Calculated properties

[HSEsol] In4Al2NSbAs4 [Pm]: theoretical band gap = 0.00 eV